DFT results

TiMoS3Se in P3m1 by SevenNet-0 (machine-learned potential) (remark: doubtful: it includes the strain energy of another functional's geometry) → ΔHf -1.00 eV atom⁻¹
nickel platinum boride Ni₅PtB₆ in Cm by r²SCAN+rVV10 → ΔHf -0.11 eV atom⁻¹
calcium indium gallium oxide Ca₆InGaO₂ in Fm3̄m by HSE06 → ΔHf -1.39 eV atom⁻¹
lanthanum silver arsenide LaAgAs in P6̄m2 by HSE06 (remark: doubtful: it includes the strain energy of another functional's geometry) → ΔHf -0.93 eV atom⁻¹
CuAuSn in I4/mmm by LDA → ΔHf -0.08 eV atom⁻¹
CuGeAsTe in R3m by r²SCAN+SOC → ΔHf -0.05 eV atom⁻¹
Pb2Hg2Zn3Te7 in R3m by SOGGA → ΔHf -0.16 eV atom⁻¹
calcium titanium antimonide CaTiSb₂ in R3m by LAK (remark: doubtful: it includes the strain energy of another functional's geometry) → ΔHf -0.59 eV atom⁻¹
barium cadmium gold germanide Ba₂Cd₃AuGe₄ in C222 by PBEsol → ΔHf -0.45 eV atom⁻¹
AlAcLi₂Se₃S in Cm by MACE-MPA-0 (machine-learned potential) → ΔHf -1.46 eV atom⁻¹
Ta-Ti-Rh-Al compound TaTiRh₄Al₆ in I4/mmm by optB88-vdW → ΔHf -0.82 eV atom⁻¹
scandium tin telluride ScSnTe₃ in P3̄1m by rVV10 → ΔHf -0.61 eV atom⁻¹
In₅Sb₃Te₃ in Pmm2 by LDA → ΔHf -0.18 eV atom⁻¹
NaMnSe2 in I-4m2 by PBEsol → ΔHf -0.53 eV atom⁻¹
Ti-V-Ni-Zn compound TiV₃NiZn in I4/mmm by LDA (remark: doubtful: it includes the strain energy of another functional's geometry) → ΔHf -0.06 eV atom⁻¹
potassium silver antimonide K₂AgSb in Cmcm by r²SCAN+D4 (remark: doubtful: it includes the strain energy of another functional's geometry) → ΔHf -0.47 eV atom⁻¹
magnesium gallium telluride MgGa₂Te₄ in R3̄m by r2SCAN (remark: doubtful: it includes the strain energy of another functional's geometry) → ΔHf -0.56 eV atom⁻¹
GaB₃Sb₄ in Pmm2 by r²SCAN+SOC → ΔHf 0.28 eV atom⁻¹
Fr2LiTl3Cl6 in Amm2 by r2SCAN → ΔHf -1.55 eV atom⁻¹
Hg₄Zn₂Se₃S₃ in P1 by PET-OMAD-S (machine-learned potential) → ΔHf -0.38 eV atom⁻¹
IrAgCu3 in Cm by r²SCAN+rVV10 (remark: doubtful: it includes the strain energy of another functional's geometry) → ΔHf 0.11 eV atom⁻¹
zirconium nickel aluminum antimonide Zr₂Ni₂AlSb in I4̄2d by LDA (remark: doubtful: it includes the strain energy of another functional's geometry) → ΔHf -0.74 eV atom⁻¹
PbGe9 in I-4m2 by vdW-DF-cx → ΔHf 0.09 eV atom⁻¹
RbCsH₄P₂ in Pm by r2SCAN → ΔHf -0.36 eV atom⁻¹